Simulation summary

monoclinic HfO2, Ti at the Hf position neighboring Lu at the Hf position (TiHf–LuHf), +2 charge state, S = 3/2, symmetry close to C1 by r2SCAN on HSE06 geometries => total hafnium spin population -0.10 electrons, total lutetium spin population 0.01 electrons, total oxygen spin population 3.14 electrons, total titanium spin population -0.06 electrons